Simulation summary

## single W adatom on θ-TaN(0001) where NH fills every position of the next N
rev-vdW-DF2 results
remark: the same calculation in r2SCAN+rVV10 missed its lab check on metal adatoms; an idealized termination; one such structure, met by chance
adsorption energy from the free atom, once it has entered or rearranged the surface: -7.979 eV

## substitutional Sb on the Se site in a freestanding pentagonal PdSe2 monolayer
DFT-HSE06 results
most stable charge with Fermi level in mid gap: 0.00 e
highest stable charge: 0.00 e
lowest stable charge: -1 e

## Bi substituting for Zr in amorphous ZrB2, mean over sites
RPBE on r²SCAN geometries results
remark: not checked against measurements; a learned potential made the glass
substitution energy (against bulk Bi and bulk Zr): 4.64 eV

## gaseous Mn(EtCp)(OH)⁻, quintet, anion of: (ethylcyclopentadienyl)(hydroxo)manganese
ωB97X-D3(BJ) results
shortest Mn-C distance (center to ligand): 2.408 Å
longest Mn-C distance (center to ligand): 2.678 Å
Mn-O distance: 1.889 Å
EtCp-Mn-O angle: 139 degrees

## IGZO (space group R3m, #160), arsenic-on-indium substitution (As_In), ordered model, neutral, 1e20 defects/cm³
PBEsol (partly with r²SCAN force constants) + T-matrix and Boltzmann transport results
remark: the same calculation in r2SCAN missed its lab check; the real, disordered material conducts heat much less well
mean phonon-defect scattering rate from the force-constant change alone (0.5 THz): 0.014 ns⁻¹
mean phonon-defect scattering rate from the force-constant change alone (1 THz): 0.38 ns⁻¹
mean phonon-defect scattering rate from the force-constant change alone (1.5 THz): 48 ns⁻¹

## amorphous Al2O3 with 7.2 F per nm², Cl atom (bonded to Al of the surface) of reacted SiHCl3 (split into Cl2HSi (on O) and Cl (on Al)), coverage 0.90 per nm²
PBEsol ΔSCF on r²SCAN+rVV10 geometries results
remark: its lab check passed, but had no case like this; one small patch, and a learned potential made the glass; the surface is metastable, as it has a lower form; other products may be lower
core-level Cl 2p3/2 binding energy (from the vacuum level of the adsorbate-free surface, calibrated to one measured line): 204.74 eV

## (0001)-oriented hexagonal La2O3 with a hydroxylated surface (OH coverage: 10.0 nm⁻²), band of the antisymmetric La-O stretch of O bonded to Hf and three La (mixed with the Hf-O stretch of OH bonded to Hf and two La; skeletal bend at La bonded to eight O; one mode per cell) at the reacting site before the step O-HfCl3* + H2O → O-HfCl2(OH)* + HCl (earlier: HfCl4 binds at O-H and loses Cl as HCl), 1.2 nm² cell
DFT-PBEsol results
remark: not checked against measurements; one of several forms of this termination
infrared intensity (per cell, field normal to the surface): 0.3 km/mol

## bilayer of α-In2Se3-type Ga2Te3 (fourfold side up) on α-In2Se3-type Ga2Te3 (fourfold side down) in AbBcA CaBbC stacking, sites lettered from the bottom, anions in capitals
HSE06-D3(BJ) on r²SCAN+rVV10 geometries results
remark: not checked against measurements; a layer's own planes slip at some shifts, so it may keep its form only by symmetry; rough at this method's coarser settings; sensitive to the layer spacing, which this method didn't relax
energy relative to AbBcA BcAaB stacking: 39.34 meV per unit cell

## clean Si(100)-p(2×2) with buckled dimers, C atom (bonded to 3 H and C; one of 4 alike) of intact adsorbed Hf(NEtMe)4, coverage 0.42 per nm²
PBEsol ΔSCF on r²SCAN+rVV10 geometries results
remark: its lab check passed, but had no case like this
core-level C 1s binding energy (from the vacuum level of the adsorbate-free surface, calibrated to one measured line): 290.29 eV

## monoclinic zirconium(IV) oxide, oxygen–niobium defect pair (O_i–Nb_Zr), charge 0, spin 1/2, about C1 symmetry, nucleus: Nb with 7 O at 1.92 to 2.39 Å, part of the defect, 3.72 Å from the atom with the most spin
PBEsol on HSE06 geometries results
remark: transition-metal guests' couplings missed their lab check; this charge is never the stable one
isotropic ⁹³Nb hyperfine coupling a: 0.12 MHz
axial ⁹³Nb hyperfine coupling b (A∥ = a + 2b): 0.41 MHz

## elementary step CH3I* → CH3* + I* on D0₂₃-type ZrAl3(110) with Al termination
RPBE//rev-vdW-DF2 results
activation barrier from the adsorbed reactant: 0.54 eV
energy of the transition state relative to the gas-phase reactant: 0.48 eV

## In at the coincidence interface of Rh(111) with β-Si3N4(0001), one solute atom per 1.56 nm², matched at 25:3 surface cells, rotated by 30°, Si3N4 strained by 2% and 2%
DFT-PBEsol results
remark: the same calculation in r2SCAN missed its lab check; an idealized interface, with no sites tried inside the Si3N4; the fracture surfaces are metastable
Rice-Wang change in the work of separation per solute atom (negative if embrittling) (solute on the Rh fracture surface): -0.66 eV

## amorphous Ga-Zn oxide (Ga:Zn = 1:5), O atom (bonded to 1 Ga and 2 Zn at 1.85 to 1.98 Å), defect-free, quenched sample 3
HSE06 on r²SCAN geometries results
remark: such values missed their lab check; a learned potential made the glass
quadrupole coupling C_Q of ¹⁷O: 5.10 MHz

## α-molybdenum(IV) telluride, nickel-on-molybdenum substitution (Ni_Mo)
r²SCAN+rVV10 with HSE06 band edges results
remark: a charge may not be stable; a further charge may be stable; this method missed its lab check
highest stable charge: 2 e

## adsorbate-free rutile-type TiO2(110), ordered monolayer of the thiol C11H24S (R-SH → RS* + H*, R = undecyl, H* on a surface anion), 5.23 molecules per nm², 2 per cell
rev-vdW-DF2 results
remark: this kind of calculation missed its lab check; sensitive to the slab's thickness; such tilts were far too large; not every molecule is bonded to the surface; protons moved, so the layer isn't quite the equation's product
mean tilt of the tails from the surface normal: 27 degrees

## ReAl6 (space group Cmcm, #63), vacancy–nitrogen defect pair (V_Al–N_i), vacancy on the 8e Al site, in a hole beside the vacant site
PBEsol + defect scattering theory results
remark: not checked against measurements; only the initial slope, as a whole at.% may add far less; another form may be the real one
residual resistivity in the dilute limit (averaged over directions): 93.3 μΩ cm per at.%

## organosilicate glass (SiCOH) with CH3/Si = 1/3 (Si30C10O55H30 model), reaction Si-CH3 + CH3OH → Si-OCH3 + CH4 of one molecule with one Si-CH3 bond, at one 1.84 Å bond picked as typical, with the attacked Si bonded to 3 O and 1 C, and the leaving C to 3 H and 1 Si at angles of 109°, 111° and 112° to the bond, before the molecule comes
r²SCAN+rVV10 results
remark: the glass is a bond-switching model
Bader charge of the attacked Si: 3.16 e
Bader charge of the leaving C: -0.74 e

## amorphous ternary oxide containing indium and zinc in a mole ratio of 1 to 2, H atom (of a hydroxyl; nearest O at 1.060 and 1.42 Å; its O has Zn at 1.89 Å (which has 4 O), Zn at 1.94 Å (4 O), Zn at 2.05 Å (4 O)) at interstitial H (charge +1; as a hydroxyl; nearest metals Zn at 2.4 Å, Zn at 2.4 Å, Zn at 2.5 Å, Zn at 2.6 Å and In at 2.6 Å)
DFT-r2SCAN results
remark: such values missed their lab check, which had only other elements; a learned potential made the glass
quadrupole coupling C_Q of ²H: 0.092 MHz
field-gradient asymmetry η: 0.08

## layered hexagonal (held flat) GaN with Li on 4.17% of the cation sites and Si on 8.33% of the cation sites, stress-free, one quasi-random Ga42Si4Li2N48 cell
r²SCAN+rVV10 results
effective coordination number of N: 3.6
mean bond length of N: 1.923 Å

## sphalerite-structure ZnO:(Na,B) with 16.7 at.% Na and 16.7 at.% B relative to all cations, stress-free, one quasi-random Zn32Na8B8O48 cell
DFT (LDA) results
remark: not checked against measurements
lattice constant a: 4.427 Å

## transition state in the aqueous cleavage of the Si-H bond of SiH(GeH3)2-H (a cluster model of SiGe) by water (helped by H3PO4), 3 further explicit waters, etchant at 1 mol/L, direct path with no adduct; at this point: Si-O forms, Si-H breaks and 4 H transfers
ωB97M-V/SMD//B3LYP-D4 results
Si-H Wiberg bond order (bond to the leaving group): 0.40
intrinsic atomic orbital charge on the central Si: 0.51 e
intrinsic atomic orbital charge on the leaving H: -0.22 e
Si-O Wiberg bond order (forming bond): 0.35

## the reaction TaF5* → TaF4* + F* on Si-terminated TaSi2(10-12) precovered with 15.7 Si per nm², 1.53 nm² cell
RPBE//rev-vdW-DF2 results
remark: the surface itself rearranges; the layer rearranges into a lower form than its reference; an adsorbed state may be short-lived; the layer has a lower arrangement that the search missed; the layer is metastable
activation barrier from the adsorbed reactant: 0.19 eV

## rearranged form of bare monoclinic HfO2(001), then modified (O replaced by 2 Br: 0.9 per nm²), recoil ejection of HfBr from the surface, kick along the outward normal to the group HfBr as a whole with ligands that it shared with its neighbours, which has 4 Hf-O and 1 Hf-Br bonds to the surface and whose Hf lies 1.93 Å below the highest atom, 1.06 nm² cell at 0 K
r²SCAN+rVV10 on r²SCAN geometries results
remark: not checked against measurements
frozen-atom removal energy (to take neutral HfBr far away with every atom frozen): 19.25 eV

## aqueous-phase rupture of the Ge–O linkage in Ge(OH)3-OSiH3, a cluster mimicking the oxide on SiGe, by the OH⁻ anion, 1 further explicit water, etchant at 1 mol/L, associative path
PBE0-D3(BJ)/SMD//B3LYP-D4 results
remark: this method missed its lab check; the change with temperature is unreliable; with so few waters the barrier may be far off
log10 of the Eyring rate per bond in s⁻¹ (80 °C, 1 mol/L of etchant): 7.9